At the HSE06 level, a thin (010)-oriented layer of PtPd₄Bi (ca. 8 Å thick, in the ordered crystal's own setting, outermost Pd sites occupied by Au) shows a work function φ of 4.97 eV. According to r²SCAN, neutral interstitial H (Hᵢ) in ScHfPt₆ in P4/mmm, no. 123 (32-atom cell, chemical potentials of the pure elements) (remark: doubtful: it includes the strain energy of another functional's geometry) has an E_f of 0.61 eV. According to r²SCAN+D3(BJ), a neutral vacancy on the Zr sublattice (V_{Zr}) (site 1 of 2) in Zr₃Pd₄Sb₄ in I-42m, no. 121 (33-atom cell, chemical potentials of the pure elements) (remark: doubtful: it includes the strain energy of another functional's geometry) has an E_f of 4.49 eV. According to r²SCAN, La2WO6 in P21/c has a theoretical maximum gap around the Fermi energy of 3.505 eV and a theoretical HOMO-LUMO gap of 3.505 eV. At the rev-vdW-DF2 level, La₃W₂N₆ in I4/mmm, no. 139 shows a density of electronic states g(E) within roughly 0.4 eV on either side of the Fermi level of 0.327 states/eV per atom. At the PBEsol level, Y₂NCl₃ in Pbcn, no. 60 shows a GH of 28.79 GPa, a VRH Young's modulus of 75.51 GPa and a ν_VRH of 0.311. According to MS-B86bl, Ti₅Sb₃ in I4/mcm, no. 140 (remark: doubtful: it includes the strain energy of another functional's geometry) has a ΔEf of -0.52 eV atom⁻¹. At the r²SCAN level, ordered CsRhSe₁.₅S₀.₅ in Cm, no. 8 shows a ΔEf of -0.83 eV atom⁻¹. According to HLE17, a thin (100)-oriented layer of Pt₂Al (~11 Å thick, outermost Pt replaced by Au) has a work function φ of 5.23 eV. At the r²SCAN level, a Ga atom occupying a Be lattice site (Ga_{Be}) in orthorhombic BeSiN₂ (1 in every 8 substituted) shows a net magnetic moment of the simulation cell (spin only) of 1 μB and a highest spin moment of any atom of 0.076 μB. At the r²SCAN+rVV10 level, a Ru atom occupying a Zr lattice site (Ru_{Zr}) in 1T-ZrTe₂ in P-3m1, no. 164 (1 in every 9 substituted) shows a length of lattice vector a of 3.919 angstrom, a unit-cell edge length c of 6.777 angstrom, an average distance from the dopant site to its 6 nearest neighbors of 2.765 angstrom and an atomic volume change ΔΩ/Ω0 of -2.614 %. At the HSE06 level, Sr₅O₄ in I4/m, no. 87 shows a theoretical maximum gap around the Fermi energy of 2.461 eV and a theoretical HOMO-LUMO gap of 0.570 eV.